First-principles data

At the r²SCAN level, Al4In2La3 in C2/m shows a mean imaginary dielectric constant ε₂ due to interband transitions at wavelengths of 800 to 2500 nm of 17. At the r²SCAN level, SrCaInN in Cmcm shows a mean imaginary dielectric constant ε₂ due to interband transitions at wavelengths of 800 to 2500 nm of 12.